Calculated properties

Calculations on YCoSi in P4/nmm with r2SCAN yield a DOS within ~0.2 eV of EF of 0.544 states/eV per atom.
With PBEsol, we obtain for InBP2 in P3m1 a DOS within ~0.2 eV of EF of 0.171 states/eV per atom, a G_VRH of 37.03 GPa, a VRH-averaged elastic modulus E of 97.40 GPa, a C11 of 116.4 GPa, a C12 of 63.94 GPa and a C13 of 50.55 GPa.
Calculations on Ag3Sn4 in C2/m with PBEsol yield a DOS within ~0.2 eV of EF of 0.368 states/eV per atom, a G_VRH of 18.57 GPa, a VRH-averaged elastic modulus E of 51.31 GPa, a ν (Hill average) of 0.382, an isotropic aggregate VP of 3.410 km/s and a transverse wave speed cT in a polycrystalline solid of 1.493 km/s.
With r²SCAN+rVV10, we obtain for the (110) surface of ScHfCoZn in P4mm (6.7 Å film) a DOS within ~0.2 eV of EF of 0.577 states/eV per atom, a spin polarization near EF of 1.90 % and a maximum local spin moment of 1.450 μB.
With PBEsol, we obtain for the (001) surface of Ca2LaCu4Ga2 in C2/m (16.1 Å film) (remark: doubtful) a DOS within ~0.2 eV of EF of 0.714 states/eV per atom.
Calculations on the LaHg2 (11-20) surface in P6/mmm (d_slab = 10.0 Å) with rev-vdW-DF2 yield a DOS within ~0.2 eV of EF of 0.896 states/eV per atom.
With r2SCAN, we obtain for the Li2CuSn2 (101) surface in I41/amd (d_slab = 8.6 Å) a DOS within ~0.2 eV of EF of 0.314 states/eV per atom.
With r2SCAN, we obtain for the Y2Sc2Ge2N (100) surface in I4/mmm (d_slab = 8.5 Å) a DOS within ~0.2 eV of EF of 0.504 states/eV per atom.
Calculations on a film with its surfaces parallel to the (10-10) planes of Ca3IrAl3Si2 (ca. 12 Å thick, in the ordered crystal's own setting) with HSEsol+SOC yield a DOS within ~0.2 eV of EF of 0.443 states/eV per atom.
With PBEsol, we obtain for MgZr2N in R3m a DOS within ~0.2 eV of EF of 0.695 states/eV per atom, an average Fermi velocity of 3.243 10⁵ m/s, a G_VRH of 51.77 GPa, a VRH-averaged elastic modulus E of 132.3 GPa, a C11 of 189.5 GPa and a C12 of 52.10 GPa.
Calculations on Y2Nb2C3 in C2/m with HSE06 yield a DOS within ~0.2 eV of EF of 0.322 states/eV per atom.
With HSE06, we obtain for the NbMoN (11-20) surface in P3m1 (d_slab = 7.7 Å) a DOS within ~0.2 eV of EF of 0.375 states/eV per atom.
Calculations on the MgHf3N (110) surface in Cmcm (d_slab = 6.3 Å) with r2SCAN yield a DOS within ~0.2 eV of EF of 1.098 states/eV per atom.
With PBEsol, we obtain for SmCo2B2 in I4/mmm a DOS within ~0.2 eV of EF of 1.838 states/eV per atom, a spin polarization near EF of 78.43 % and a maximum local spin moment of 5.440 μB.
Calculations on the V3Mo4 (100) surface in I4/mmm (d_slab = 6.1 Å) with BEEF-vdW yield a DOS within ~0.2 eV of EF of 1.250 states/eV per atom.
With MS0, we obtain for Ba5CaMg4 in P4/mmm a DOS within ~0.2 eV of EF of 1.038 states/eV per atom.
Calculations on the RuPt2 (001) surface in I4/mmm (d_slab = 5.8 Å) with r2SCAN (remark: doubtful) yield a DOS within ~0.2 eV of EF of 1.332 states/eV per atom.
Calculations on the Ti4Pd (101) surface in I4/mmm (d_slab = 9.1 Å) with HSE06 yield a DOS within ~0.2 eV of EF of 0.794 states/eV per atom.
Calculations on Hf2Au3 in P4/nmm with LDA yield a DOS within ~0.2 eV of EF of 0.375 states/eV per atom.
With r2SCAN, we obtain for the Hf2Zr3N5 (001) surface in I4/mmm (d_slab = 11.3 Å) a DOS within ~0.2 eV of EF of 0.326 states/eV per atom.
With HSE06, we obtain for the (110) surface of Ba2ZnIn in Fm-3m (8.7 Å film) a DOS within ~0.2 eV of EF of 0.800 states/eV per atom.
Calculations on the (001) surface of ScNiP in Pnma (7.0 Å film) with PBEsol yield a DOS within ~0.2 eV of EF of 0.665 states/eV per atom.
With HSE06, we obtain for a film with its surfaces parallel to the (010) planes of MgZrNi2 (thickness ≈ 10 Å, indices referred to the ordered cell, In substituted for the outermost Mg) a DOS within ~0.2 eV of EF of 0.530 states/eV per atom.
Calculations on the (11-20) surface of YCuP in P-6m2 (9.7 Å film) with r2SCAN yield a DOS within ~0.2 eV of EF of 0.563 states/eV per atom.